Calculated properties

rev-vdW-DF2//r2SCAN+rVV10 run on Si0.5Ge0.5(100)-(2×1), with one H on each dimer atom, etch step (*Si)2(*SiH)GeF + HF(g) → (*Si)2GeF2 + *SiH2 (HF breaking the Ge-Si dimer bond), at a site where one Ge atom starts bonded to F at 1.76, Si at 2.40, Si at 2.41, Si at 2.45 Å, 1.22 nm² cell (remark: r2SCAN+rVV10 missed its lab check on barriers; one random arrangement of the alloy) finished: intrinsic barrier from the adsorbed state = 1.44 eV, E_TS relative to the separated reactants = 1.02 eV, activation energy of the reverse reaction = 1.66 eV
DD-r2SCAN run on CaF2 (space group Fm-3m, #225), Na substituting for Ca (Na(Ca)), ground-state configuration in each charge state (remark: the supercell may bias an open shell's anisotropy; not checked against measurements) finished: lower bound over defect orientations of the formation energy change per unit tensile biaxial strain in the (001) plane, defect charge 0 = -67 meV/%, maximum dE_f/dε over defect orientations for biaxial tensile strain in the (001) plane, charge state 0 = 1 meV/%, minimum ∂E_form/∂ε over orientations, uniaxial tension along [110] with lateral relaxation, charge state 0 = -23 meV/%, strain derivative of the defect formation energy for uniaxial stress along [110] (tensile strain positive), charge state 0, maximum over defect orientations = 0 meV/%
RPBE//r2SCAN+rVV10 run on clean Si(001)-(2×1) surface with Sb as the topmost atomic layer, neutral Sn atom on Si's site, 2.36 nm² surface cell (remark: r2SCAN+rVV10 missed its lab check) finished: E(layer 2) − E(layer 9) = -0.35 eV, segregation energy from the ninth to the third atomic layer (between the dimer rows), negative if favourable = -0.28 eV, segregation energy to the 4th atomic layer from the 9th, between the dimer rows (negative = energetically favored) = -0.20 eV, segregation energy to the 4th atomic layer from the 9th, under a dimer row (negative = energetically favored) = 0.13 eV, segregation energy from the ninth to the sixth atomic layer, negative if favourable = -0.01 eV
rev-vdW-DF2//r2SCAN+rVV10 run on YF3 (010), reaction Y* + 3 F* + 2 pyridine(g) → Y vacancy + YF3(py)2(g) (py = pyridine) at a top Y atom (originally bonded to 8 F), 1.66 nm² surface cell (remark: not checked against measurements) finished: overall reaction energy per atom removed = 3.17 eV